Computed values

| compound | system | functional | distance from the F atom to its nearest neighbour, Li (charge -1) [Å] |
|---|---|---|---|
| ferroelectric LiTaO3 | interstitial F (F_{i}) | HSE | 1.79 |